First-principles data

When Sr2Ni2SiGe (Pmm2) is calculated with PET-OMat-S (machine-learned potential), the Voigt–Reuss–Hill shear modulus is 25.86 GPa and the modulus of elasticity (Hill average) is 68.13 GPa.

We ran GGA-PBEsol on a lithium substitutional on silver (Li(Ag)) (site 4 of 4) in Ag-In-Sn compound Ag9In2Sn (P2/m) (sublattice concentration 1/18) and found that its substitution energy is -0.7 eV.

We ran WC on hcp nickel (P63/mmc) and found that its DOS within ~0.2 eV of EF is 1.893 states/eV per atom, its ⟨vF⟩ is 2.244 10⁵ m/s, its spin polarization near EF is -82.20 % and its highest spin magnetic moment among all atomic sites is 0.645 Bohr magnetons. In experiments on Ni (fcc, Fm-3m), the ordered moment is 0.6 μB (for Ni, 0 K, neutron diffraction).

We ran GGA-PBEsol on the (11-20) facet of Na2PdC2 (sodium palladium carbide) (P-3m1) (slab thickness = 6.7 Å) and found that its valence band maximum below the vacuum level is 4.0 eV.